Relaxed structures from a DFT study of interstitial H in amorphous Sn-Zn oxide (Sn:Zn = 1:2)

They can include metastable forms and reference structures, such as a clean host or a free molecule. Learned potentials proposed many of the starting structures, and made any amorphous part.

A periodic cell (HO88Sn22Zn44, charge -1), relaxed in r2SCAN:
155
Lattice="12.4159 0 0 0 12.4159 0 0 0 12.4159" pbc="T T T"
O 6.667 5.539 0.024
O 7.176 11.874 0.038
O 2.077 6.101 0.21
Sn 4.991 8.866 0.227
Sn 2.401 4.15 0.27
Zn 8.921 8.638 0.263
O 2.948 9.112 0.455
O 0.748 10.782 0.486
O 3.134 11.866 0.563
Sn 5.176 12.03 0.589
O 9.201 4.08 0.661
O 2.919 2.272 0.762
O 10.454 11.654 0.806
O 0.335 7.941 1.108
O 8.934 1.424 1.338
Zn 8.575 11.911 1.333
Sn 11.297 4.087 1.393
Zn 11.551 10.158 1.413
Zn 11.113 0.962 1.511
Zn 7.588 4.85 1.493
O 4.438 7.276 1.471
O 0.876 3.851 1.69
O 4.097 4.516 1.664
Sn 2.289 7.49 1.66
Zn 4.91 2.761 1.795
O 10.012 8.856 1.843
O 5.361 10.296 1.757
Sn 2.13 10.696 1.91
O 5.181 0.928 2.171
Zn 11.294 7.333 2.178
Zn 1.661 2.046 2.253
O 10.491 5.624 2.358
O 0.323 0.752 2.482
Zn 5.212 6.061 2.643
O 6.847 3.35 2.656
O 10.774 2.704 2.807
O 2.587 9.035 2.948
Zn 8.742 2.516 2.965
O 0.191 10.459 3.095
O 8.327 11.18 3.088
O 7.092 6.029 3.188
O 2.013 6.253 3.255
Zn 2.956 4.584 3.364
Zn 6.432 10.506 3.371
O 2.464 11.863 3.522
Zn 9.248 9.423 3.553
Zn 4.029 0.562 3.685
O 2.84 2.713 3.772
O 11.681 7.3 4.101
Sn 0.539 12.187 4.245
O 4.786 4.933 4.26
Zn 10.168 5.631 4.319
Sn 6.786 4.384 4.429
O 7.439 9.097 4.376
Zn 12.357 9.116 4.449
Zn 11.694 2.811 4.488
Zn 9.198 12.045 4.528
O 8.832 4.062 4.563
Zn 3.22 8.638 4.648
O 5.543 11.843 4.552
O 8.486 1.384 4.685
Zn 7.328 7.243 4.737
O 11.024 12.306 4.942
O 11.894 4.699 4.966
Sn 0.784 6.273 4.981
Zn 6.609 0.964 5.062
O 0.712 1.643 5.187
O 10.439 9.508 5.175
O 4.648 7.524 5.335
O 1.455 8.15 5.407
O 3.577 0.891 5.641
O 9.091 6.746 5.604
O 2.299 5.088 5.693
Sn 2.527 2.618 5.8
O 6.717 2.879 5.775
O 0.619 10.932 5.919
O 6.542 5.636 6.107
Sn 8.795 2.776 6.204
Sn 4.316 5.581 6.17
Zn 7.795 9.713 6.229
O 3.571 9.898 6.176
O 10.801 2.748 6.365
Sn 4.562 11.727 6.449
Zn 10.541 7.956 6.546
Sn 11 11.005 6.563
O 8.854 11.312 6.597
O 4.094 3.611 6.7
O 12.048 6.513 6.816
Zn 1.672 9.538 6.831
O 6.046 0.668 6.988
Zn 11.184 4.614 7.029
O 6.052 10.411 6.96
O 7.054 8.086 7.12
Sn 5.084 8.598 7.079
Zn 12.261 1.668 7.174
Zn 5.488 2.48 7.416
O 8.956 4.464 7.485
Sn 8.076 6.368 7.456
O 1.644 2.271 7.58
O 11.418 9.447 7.712
O 4.359 6.756 7.836
Zn 7.436 12.003 7.832
O 11.317 0.075 7.892
O 8.467 1.933 8.07
O 9.585 7.428 8.195
O 3.726 11.878 8.271
O 1.583 8.343 8.363
Sn 0.42 6.618 8.644
Zn 2.711 1.018 8.664
Zn 9.971 1.117 8.948
O 6.085 3.476 8.892
O 11.945 4.815 8.868
O 4.409 9.12 8.895
O 2.2 5.842 9.212
Sn 7.985 3.742 9.253
O 11.68 2.061 9.369
O 7.546 5.774 9.372
Zn 0.024 9.42 9.364
Sn 3.337 7.54 9.54
O 3.649 2.374 9.607
Zn 2.753 4.039 9.599
Zn 4.824 10.941 9.562
O 6.815 11.569 9.581
Zn 0.003 0.324 9.698
Zn 9.828 8.153 9.921
O 11.823 7.608 10.092
O 1.775 0.46 10.425
O 9.698 3.787 10.421
O 12.086 10.988 10.4
Sn 11.867 3.645 10.539
Zn 5.259 2.974 10.613
O 9.401 0.648 10.762
Zn 6.975 0.652 10.799
O 1.886 8.069 10.869
O 7.422 2.585 10.981
O 1.367 3.585 11.011
O 9.246 9.773 10.985
Zn 7.133 6.818 11.067
O 4.719 7.4 11.071
Zn 7.32 10.331 11.087
Sn 1.902 10.903 11.194
O 3.972 4.341 11.321
Zn 10.355 11.344 11.284
Zn 3.113 1.436 11.431
O 9.105 7.136 11.45
O 5.064 10.531 11.456
O 5.107 1.096 11.583
Zn 9.641 5.415 11.671
H 2.345 8.453 11.668
Zn 0.358 6.955 11.792
Sn 9.188 2.308 11.976
O 11.62 5.193 11.974
O 6.96 8.613 12.164
O 11.251 2.492 12.348
Zn 4.786 5.793 12.267

A periodic cell (HO88Sn22Zn44, charge -1), relaxed in HSE06:
155
Lattice="12.4159 0 0 0 12.4159 0 0 0 12.4159" pbc="T T T"
O 6.626 5.548 0.048
O 7.168 11.873 0.049
O 2.104 6.088 0.226
Sn 4.983 8.865 0.226
Sn 2.393 4.142 0.296
Zn 8.912 8.624 0.258
O 2.949 9.094 0.449
O 0.753 10.773 0.488
O 9.2 4.091 0.646
O 3.14 11.841 0.573
Sn 5.171 12.017 0.58
O 2.9 2.269 0.777
O 10.445 11.672 0.799
O 0.357 7.915 1.109
O 8.937 1.451 1.324
Zn 8.572 11.942 1.344
Sn 11.289 4.094 1.383
Zn 11.539 10.19 1.416
Zn 11.11 0.98 1.494
Zn 7.579 4.835 1.484
O 4.438 7.278 1.466
O 0.855 3.852 1.68
O 4.072 4.501 1.691
Sn 2.297 7.486 1.659
O 5.369 10.292 1.745
Zn 4.882 2.744 1.808
O 10.017 8.856 1.834
Sn 2.124 10.678 1.9
O 5.171 0.908 2.16
Zn 11.308 7.342 2.186
Zn 1.641 2.056 2.276
O 10.511 5.626 2.351
O 0.298 0.759 2.494
Zn 5.222 6.035 2.612
O 6.844 3.354 2.673
O 10.774 2.73 2.803
O 2.603 9.037 2.932
Zn 8.746 2.524 2.971
O 0.185 10.455 3.093
O 8.344 11.19 3.095
O 7.089 6.023 3.192
O 1.996 6.27 3.253
Zn 2.956 4.61 3.407
Zn 6.452 10.498 3.356
Zn 9.257 9.428 3.547
O 2.434 11.857 3.495
Zn 4.05 0.461 3.667
O 2.796 2.743 3.798
O 11.681 7.302 4.112
Sn 0.519 12.175 4.232
O 4.796 4.945 4.267
Zn 10.181 5.635 4.317
Sn 6.786 4.393 4.433
O 7.452 9.09 4.364
Zn 11.708 2.834 4.483
Zn 12.343 9.127 4.463
O 8.827 4.072 4.569
Zn 3.217 8.639 4.645
O 5.571 11.825 4.561
Zn 9.185 12.049 4.564
O 8.496 1.398 4.701
Zn 7.33 7.238 4.738
O 11.022 12.286 4.95
O 11.914 4.718 4.986
Sn 0.79 6.299 4.988
Zn 6.619 0.97 5.074
O 0.708 1.62 5.169
O 10.434 9.511 5.188
O 4.647 7.531 5.344
O 1.449 8.174 5.398
O 3.602 0.853 5.609
O 9.086 6.74 5.612
O 2.318 5.173 5.7
Sn 2.544 2.548 5.791
O 6.731 2.891 5.771
O 0.611 10.937 5.913
O 6.536 5.628 6.111
Sn 8.803 2.799 6.202
Sn 4.308 5.589 6.163
Zn 7.796 9.697 6.218
O 3.589 9.903 6.173
O 10.803 2.762 6.361
Sn 4.584 11.716 6.454
Zn 10.538 7.954 6.562
Sn 11 11.004 6.569
O 8.855 11.298 6.604
O 4.075 3.603 6.659
O 12.065 6.528 6.832
Zn 1.685 9.546 6.824
O 6.05 0.667 6.983
Zn 11.212 4.618 7.037
O 6.057 10.398 6.966
Zn 12.259 1.636 7.129
O 7.041 8.071 7.103
Sn 5.085 8.588 7.071
Zn 5.498 2.504 7.39
O 1.653 2.209 7.544
O 8.948 4.473 7.483
Sn 8.068 6.364 7.452
O 11.412 9.46 7.717
O 4.359 6.754 7.827
Zn 7.417 11.971 7.832
O 11.313 0.077 7.888
O 8.486 1.965 8.061
O 9.55 7.445 8.193
O 3.75 11.882 8.261
O 1.587 8.348 8.363
Sn 0.436 6.629 8.647
Zn 2.726 1.01 8.685
Zn 9.984 1.149 8.946
O 6.096 3.449 8.896
O 11.967 4.826 8.878
O 4.409 9.11 8.876
Sn 7.988 3.739 9.242
O 2.209 5.856 9.203
O 11.694 2.069 9.382
O 7.54 5.757 9.359
Zn 0.017 9.426 9.368
Sn 3.34 7.547 9.527
O 3.631 2.385 9.625
Zn 2.747 4.057 9.646
Zn 4.831 10.926 9.558
O 6.817 11.569 9.592
Zn 0.008 0.331 9.711
Zn 9.823 8.146 9.924
O 11.83 7.605 10.081
O 1.782 0.453 10.434
O 9.7 3.786 10.405
O 12.073 10.998 10.401
Sn 11.869 3.652 10.537
Zn 5.253 2.969 10.607
Zn 6.978 0.652 10.816
O 9.408 0.67 10.76
O 1.902 8.043 10.864
O 7.438 2.59 10.975
O 1.354 3.604 11.037
O 9.238 9.768 10.993
Zn 7.115 6.8 11.077
O 4.712 7.409 11.055
Zn 7.314 10.329 11.1
Sn 1.903 10.899 11.196
Zn 10.338 11.348 11.277
Zn 3.108 1.441 11.444
O 3.963 4.321 11.352
O 9.082 7.125 11.44
O 5.062 10.524 11.46
O 5.105 1.091 11.594
Zn 9.655 5.414 11.65
H 2.354 8.439 11.654
Zn 0.38 6.948 11.793
Sn 9.193 2.324 11.964
O 11.62 5.189 11.966
O 6.942 8.61 12.17
O 11.241 2.511 12.343
Zn 4.746 5.81 12.255
